Calculated properties

With PBEsol, we obtain for trigonal BeCd2Te3 in P3m1, #156 (remark: without LO-TO splitting) a highest phonon wavenumber at q = 0 (without LO–TO splitting) of 462 1/cm.

With HSE06@PBE, we obtain for trigonal InMgBiH6 in P3m1, #156 a theoretical Eg of 1.00 eV.

Calculations on tetragonal BaCaHf2O6 in P4mm, #99 (P4mm ordered phase, 67% dissimilar pairs) with optB88-vdW yield a conduction-band effective mass of 0.56 m₀.

Calculations on hexagonal TiMoS4 in P-6m2, #187 (biaxial ε∥ = -3%, (0001) plane) with r2SCAN+D3(BJ) yield a strain perpendicular to the (0001) plane of 1.179 %.

With LDA, we obtain for Fe3Co3Pb2C2 in P-4m2 a magnetic moment of 0.13 μ_B/atom.

Calculations on trigonal Pr2CN2O2 in P-3m1, #164 (uniaxially strained by +0.75% along [11-20]) with PBEsol yield a volume of 15.1 Å³/atom.

With TPSS, we obtain for tetragonal ordered Ta0.8Nb0.2C in I4/mmm, #139 (at 4 GPa) a D(E) averaged from about 0.2 eV below to about 0.2 eV above EF of 0.317 states/eV per atom.

With r2SCAN, we obtain for Pd3Nb2Se8 in Pbam (-2% biaxial strain in the (001) plane) a theoretical Eg (direct) of 0.746 eV.

Calculations on Al4Se3S in P3m1 (+1.6% biaxial strain in the (0001) plane, other dimensions held) with RPBE+D3+SOC yield a theoretical Eg (direct) of 2.011 eV.

Calculations on rhombohedral SnSi5C6 in R3, #146 with PET-OMat-S (machine-learned potential) yield a lowest zone-centre optic mode frequency (negative when imaginary) of 188.2 1/cm.

Calculations on trigonal VS2 in P-3m1, #164 with MS2 (remark: doubtful: it includes the strain energy of another functional's geometry) yield an enthalpy of formation of -0.88 eV atom⁻¹.

With LDA, we obtain for orthorhombic W2MoO9 in Cmmm, #65 (biaxially strained by -4.5% in the (010) plane, cell otherwise fixed) an E_strained − E_unstrained of 113.6 meV/atom and a ⟨σ∥⟩ (tension positive) of -30.32 GPa.

With PBEsol, we obtain for hexagonal Ti3Si3N8 in P-6, #174 a hole effective mass mh* harmonically averaged over directions of 1.794 m₀.

With PET-MAD-S 1.6 (machine-learned potential), we obtain for Na2CdSi in F-43m a Voigt–Reuss–Hill shear modulus of 17.73 GPa, a Hill Young's modulus EH of 46.15 GPa, a C11 of 58.92 GPa, a C12 of 28.55 GPa, a C44 of 19.67 GPa and a VRH Poisson's ratio of 0.301.

With PBE, we obtain for tetragonal ordered Ge0.5Si0.5O2 in I-4, #82 (uniaxially strained by -3% along [100]) (remark: doubtful) a hole effective mass mh* harmonically averaged over directions of 6.748 m₀.

Calculations on hexagonal Ti2Nb3N5 in P-6m2, #187 with r2SCAN+rVV10 (remark: doubtful: it includes the strain energy of another functional's geometry) yield an enthalpy of formation of -1.44 eV atom⁻¹.

With BLYP, we obtain for rhombohedral B2AsSb in R3m, #160 (constrained to the B2PSb lattice) a conduction-band effective mass of 0.30 m₀.

Calculations on Ga7P5As2 in R3m (-1.5% biaxial strain in the (10-10) plane) with PBE yield a volume of 21.2 Å³/atom.

Calculations on orthorhombic W2MoSi6 in C222, #21 (uniaxially strained by -1% along [001]) with PBEsol yield a largest Si–ligand distance in the first coordination shell of 2.683 angstrom and a mean lateral strain ε_lat of 0.278 %.

Calculations on tetragonal LiMg6InO8 in P4/mmm, #123 with MACE-MPA-0 (machine-learned potential) (remark: without LO-TO splitting) yield a highest phonon wavenumber at q = 0 (without LO–TO splitting) of 642 1/cm.

With PBEsol, we obtain for trigonal CdCuS2 in P3m1, #156 an enthalpy of formation of -0.34 eV atom⁻¹.

Calculations on CuPb4Se4S4 in R3m with r2SCAN yield a D(E) averaged from about 0.4 eV below to about 0.4 eV above EF of 0.438 states/eV per atom.

With PBE, we obtain for trigonal MgSnP2 in P3m1, #156 an enthalpy of formation of -0.26 eV atom⁻¹.

With PBEsol, we obtain for monoclinic GeSi2O6 in C2, #5 (uniaxially strained by +1.6% along [001]) a conduction-band effective mass of 0.53 m₀.

Calculations on a sheet of Hf3SSe3Te2 with r2SCAN yield an electron affinity of 4.74 eV.

Calculations on orthorhombic TiTaW6 in Pmmm, #47 (biaxial ε∥ = +1.6%, (001) plane) with EAM (force field) yield a volume of 16.5 Å³/atom.

With PET-OMat-S (machine-learned potential), we obtain for tetragonal ordered W0.75Mo0.25O3 in P4mm, #99 a volume of 14.3 Å³/atom.

With LDA, we obtain for wurtzite GaP (under uniaxial strain of +2.4% in the [11-20] direction, other dimensions fixed) a hole effective mass mh* harmonically averaged over directions of 0.233 m₀, an E_strained − E_unstrained of 5.826 meV/atom and a uniaxial stress σ (positive in tension) of 3.859 GPa. As measured, unstrained GaP (F-43m) has a hole mass of 0.5 m_e (298 K).

Calculations on Nd2BiO2 in I4/mmm (+2% biaxial strain in the (001) plane) with PBEsol yield a magnetic moment of 1.22 μ_B/atom.

With PBEsol, we obtain for Ba2TaRuO6 in P4/mmm (-3% uniaxial strain along [100]) (remark: doubtful) a volume of 13.0 Å³/atom.

With mBJ, we obtain for triclinic H2ZnSO5 in P-1, #2 (biaxial ε∥ = -2.4%, (100) plane) (remark: doubtful: the differences between the cells may be largely numerical noise or rounding) a conduction-band effective mass of 0.56 m₀.

With vdW-DF-C09, we obtain for rhombohedral Li2SbNbO6 in R-3, #148 a volume of 10.7 Å³/atom.